Calculated properties

According to r2SCAN+rVV10 shifted to the HSE06 gap, Cd3HgTe4 (P-4m2, No. 115) has a n(0) of 2.86, a high-frequency dielectric constant of 8.20, a 589 nm refractive index of 3.22, a birefringence Δn at long wavelengths of 0.012, a birefringence at a wavelength of 589 nm of 0.051 and a photon energy at which the direct absorption coefficient reaches 1 μm⁻¹ of 1.14 eV.
According to r2SCAN shifted to the HSE06 gap, Sc2Ba3O5F2 (I4/mmm, No. 139) has a n(0) of 1.87, a high-frequency dielectric constant of 3.50, a 589 nm refractive index of 1.90, a birefringence Δn at long wavelengths of 0.021, a birefringence at a wavelength of 589 nm of 0.024 and a Vd of 41.
Experiment gives Ta2O5 (phase not stated) a refractive index of 2.28 (at 400 nm) and an electronic permittivity of 4.8. At the r2SCAN shifted to the HSE06 gap level, tantala (P2/m, No. 10) shows a n(0) of 2.16, a high-frequency dielectric constant of 4.67, a 589 nm refractive index of 2.22, a birefringence Δn at long wavelengths of 0.249, a birefringence at a wavelength of 589 nm of 0.281 and a Vd of 27.
At the r2SCAN shifted to the HSE06 gap level, TaNdNaKO5 (P4/nmm, No. 129) shows a n(0) of 1.83, a high-frequency dielectric constant of 3.34, a 589 nm refractive index of 1.86, a birefringence Δn at long wavelengths of 0.006, a birefringence at a wavelength of 589 nm of 0.008 and a Vd of 43.
At the r2SCAN+U shifted to the HSE06 gap level, V5MgO10 (P1, No. 1) shows a n(0) of 2.69, a high-frequency dielectric constant of 7.23, a 589 nm refractive index of 2.25, a birefringence Δn at long wavelengths of 0.785, a birefringence at a wavelength of 589 nm of 0.692 and a photon energy at which the direct absorption coefficient reaches 1 μm⁻¹ of 1.48 eV.
According to r2SCAN+rVV10 shifted to the HSE06 gap, C9H11Cl2NO2 (C2/m, No. 12) has a n(0) of 1.67, a high-frequency dielectric constant of 2.80, a 589 nm refractive index of 1.69, a birefringence Δn at long wavelengths of 0.150, a birefringence at a wavelength of 589 nm of 0.160 and a Vd of 59.
According to r2SCAN shifted to the HSE06 gap, Fr2NH5 (Cm, No. 8) has a n(0) of 1.69, a high-frequency dielectric constant of 2.85, a 589 nm refractive index of 1.74, a birefringence Δn at long wavelengths of 0.024, a birefringence at a wavelength of 589 nm of 0.031 and a Vd of 16.
According to r2SCAN shifted to the HSE06 gap + spin-orbit coupling, PbZnSn2Cl8 (P-1) has a n(0) of 2.16, a high-frequency dielectric constant of 4.65, a 589 nm refractive index of 2.26, a birefringence Δn at long wavelengths of 0.138, a birefringence at a wavelength of 589 nm of 0.176 and a Vd of 14.
According to r2SCAN+rVV10 shifted to the HSE06 gap, K2CdZr(C2O4)4·8H2O (I-4, No. 82) has a n(0) of 1.58, a high-frequency dielectric constant of 2.51, a 589 nm refractive index of 1.60, a birefringence Δn at long wavelengths of 0.011, a birefringence at a wavelength of 589 nm of 0.015 and a Vd of 48.
According to r2SCAN shifted to the HSE06 gap, SrCr2O7 (P42/nmc) has a n(0) of 2.05, a high-frequency dielectric constant of 4.21, a 589 nm refractive index of 2.14, a birefringence Δn at long wavelengths of 0.027, a birefringence at a wavelength of 589 nm of 0.043 and a Vd of 16.
According to r2SCAN+rVV10 shifted to the HSE06 gap, GdCsS4 (P4/nbm, No. 125) has a n(0) of 2.34, a high-frequency dielectric constant of 5.46, a 589 nm refractive index of 2.47, a birefringence Δn at long wavelengths of 0.285, a birefringence at a wavelength of 589 nm of 0.343 and a photon energy at which the direct absorption coefficient reaches 1 μm⁻¹ of 2.90 eV.
According to r2SCAN shifted to the HSE06 gap + spin-orbit coupling, PbHfAs2O8 (C2/m, No. 12) has a n(0) of 1.87, a high-frequency dielectric constant of 3.49, a 589 nm refractive index of 1.90, a birefringence Δn at long wavelengths of 0.079, a birefringence at a wavelength of 589 nm of 0.083 and a Vd of 34.
At the r2SCAN+rVV10 shifted to the HSE06 gap level, Ag3K2FrP2 (R-3m, No. 166) shows a n(0) of 2.73, a high-frequency dielectric constant of 7.44, a 589 nm refractive index of 3.38, a birefringence Δn at long wavelengths of 0.125, a birefringence at a wavelength of 589 nm of 0.439 and a photon energy at which the direct absorption coefficient reaches 1 μm⁻¹ of 1.62 eV.
At the r2SCAN shifted to the HSE06 gap + spin-orbit coupling level, ScLi2CsI6 (R-3, No. 148) shows a n(0) of 1.89, a high-frequency dielectric constant of 3.56, a 589 nm refractive index of 1.96, a birefringence Δn at long wavelengths of 0.027, a birefringence at a wavelength of 589 nm of 0.042 and a Vd of 14.
According to r2SCAN+rVV10 shifted to the HSE06 gap, PbSCl (C2/m, No. 12) has a n(0) of 2.44, a high-frequency dielectric constant of 5.94, a 589 nm refractive index of 2.67, a birefringence Δn at long wavelengths of 0.221, a birefringence at a wavelength of 589 nm of 0.222 and a photon energy at which the direct absorption coefficient reaches 1 μm⁻¹ of 2.23 eV.
According to r2SCAN+rVV10 shifted to the HSE06 gap, copper strontium tin selenide (I222, No. 23) has a n(0) of 2.75, a high-frequency dielectric constant of 7.56, a 589 nm refractive index of 3.20, a birefringence Δn at long wavelengths of 0.270, a birefringence at a wavelength of 589 nm of 0.438 and a photon energy at which the direct absorption coefficient reaches 1 μm⁻¹ of 1.72 eV.
At the r2SCAN shifted to the HSE06 gap + spin-orbit coupling level, SrCaAgSb (F-43m) shows a n(0) of 7.34, a high-frequency dielectric constant of 53.9, a 589 nm refractive index of 2.79, a photon energy at which the direct absorption coefficient reaches 1 μm⁻¹ of 0.21 eV, a theoretical optical absorption onset relative to Eg of 0.04 eV and a photon energy at which the direct absorption coefficient reaches 10 μm⁻¹ of 0.46 eV.
At the r2SCAN shifted to the HSE06 gap level, IrPTe (Pca21) shows a n(0) of 3.86, a high-frequency dielectric constant of 14.9, a 589 nm refractive index of 4.68, a birefringence Δn at long wavelengths of 0.152, a birefringence at a wavelength of 589 nm of 0.567 and a photon energy at which the direct absorption coefficient reaches 1 μm⁻¹ of 2.12 eV.
According to r2SCAN+rVV10 shifted to the HSE06 gap, C6H11NO3S (C2, No. 5) has a n(0) of 1.62, a high-frequency dielectric constant of 2.62, a 589 nm refractive index of 1.63, a birefringence Δn at long wavelengths of 0.088, a birefringence at a wavelength of 589 nm of 0.094 and a Vd of 54.
According to r2SCAN+rVV10 shifted to the HSE06 gap, Np2Rb3CsS6 (C2/m, No. 12) has a n(0) of 2.13, a high-frequency dielectric constant of 4.55, a 589 nm refractive index of 2.29, a birefringence Δn at long wavelengths of 0.198, a birefringence at a wavelength of 589 nm of 0.303 and a photon energy at which the direct absorption coefficient reaches 1 μm⁻¹ of 2.30 eV.
At the r2SCAN+rVV10 shifted to the HSE06 gap level, gold difluoride (Immm, No. 71) shows a n(0) of 2.06, a high-frequency dielectric constant of 4.25, a 589 nm refractive index of 2.36, a birefringence Δn at long wavelengths of 0.962, a birefringence at a wavelength of 589 nm of 1.565 and a photon energy at which the direct absorption coefficient reaches 1 μm⁻¹ of 2.82 eV.
According to r2SCAN+U+rVV10 shifted to the HSE06 gap, VNaK2Br6 (Fm-3m, No. 225) has a n(0) of 1.82, a high-frequency dielectric constant of 3.31, a 589 nm refractive index of 1.89, a photon energy at which the direct absorption coefficient reaches 1 μm⁻¹ of 2.65 eV, a theoretical optical absorption onset relative to Eg of 0.03 eV and a photon energy at which the direct absorption coefficient reaches 10 μm⁻¹ of 3.22 eV.
At the r2SCAN+rVV10 shifted to the HSE06 gap level, C18H16CuNa2O16 (P-1, No. 2) shows a n(0) of 1.72, a high-frequency dielectric constant of 2.95, a 589 nm refractive index of 1.75, a birefringence Δn at long wavelengths of 0.289, a birefringence at a wavelength of 589 nm of 0.327 and a Vd of 27.
According to r2SCAN+rVV10 shifted to the HSE06 gap, Bi4GeTe6S (P-3m1, No. 164) has a n(0) of 5.01, a high-frequency dielectric constant of 25.1, a 589 nm refractive index of 6.88, a birefringence Δn at long wavelengths of 0.295, a birefringence at a wavelength of 589 nm of 2.036 and a photon energy at which the direct absorption coefficient reaches 1 μm⁻¹ of 0.98 eV.
At the r2SCAN+rVV10 shifted to the HSE06 gap level, Cu3TaPo4 (P-43m, No. 215) shows a n(0) of 3.26, a high-frequency dielectric constant of 10.6, a 589 nm refractive index of 4.20, a photon energy at which the direct absorption coefficient reaches 1 μm⁻¹ of 1.98 eV, a theoretical optical absorption onset relative to Eg of 0.63 eV and a photon energy at which the direct absorption coefficient reaches 10 μm⁻¹ of 2.29 eV.
At the r2SCAN+rVV10 shifted to the HSE06 gap level, KAgLaCl5 (C2/c) shows a n(0) of 1.72, a high-frequency dielectric constant of 2.95, a 589 nm refractive index of 1.75, a birefringence Δn at long wavelengths of 0.037, a birefringence at a wavelength of 589 nm of 0.042 and a Vd of 34.
According to r2SCAN shifted to the HSE06 gap, MoK2H7 (C2/c, No. 15) has a n(0) of 1.99, a high-frequency dielectric constant of 3.98, a 589 nm refractive index of 2.07, a birefringence Δn at long wavelengths of 0.229, a birefringence at a wavelength of 589 nm of 0.316 and a photon energy at which the direct absorption coefficient reaches 1 μm⁻¹ of 3.51 eV.
According to r2SCAN+rVV10 shifted to the HSE06 gap, C2H6BiN9OS (P-1) has a n(0) of 2.04, a high-frequency dielectric constant of 4.18, a 589 nm refractive index of 2.13, a birefringence Δn at long wavelengths of 0.552, a birefringence at a wavelength of 589 nm of 0.628 and a Vd of 16.
According to r2SCAN+rVV10 shifted to the HSE06 gap, Pb2Cu2Br7 (C2/m) has a n(0) of 2.47, a high-frequency dielectric constant of 6.08, a birefringence Δn at long wavelengths of 0.848, a birefringence at a wavelength of 589 nm of 1.749, a photon energy at which the direct absorption coefficient reaches 1 μm⁻¹ of 1.26 eV and a theoretical optical absorption onset relative to Eg of 0.06 eV.
According to r2SCAN shifted to the HSE06 gap, CuBaF4 (Cmc2_1, No. 36) has a n(0) of 1.55, a high-frequency dielectric constant of 2.40, a 589 nm refractive index of 1.56, a birefringence Δn at long wavelengths of 0.064, a birefringence at a wavelength of 589 nm of 0.071 and a Vd of 57.
According to r2SCAN+rVV10 shifted to the HSE06 gap, NpSc2Rb2Se6 (C2/m, No. 12) has a n(0) of 2.34, a high-frequency dielectric constant of 5.46, a 589 nm refractive index of 2.53, a birefringence Δn at long wavelengths of 0.233, a birefringence at a wavelength of 589 nm of 0.357 and a photon energy at which the direct absorption coefficient reaches 1 μm⁻¹ of 2.59 eV.
According to r2SCAN+rVV10 shifted to the HSE06 gap, C28H46Li2N4 (P-1, No. 2) has a n(0) of 1.80, a high-frequency dielectric constant of 3.25, a 589 nm refractive index of 2.08, a birefringence Δn at long wavelengths of 0.323, a birefringence at a wavelength of 589 nm of 1.020 and a photon energy at which the direct absorption coefficient reaches 1 μm⁻¹ of 1.22 eV.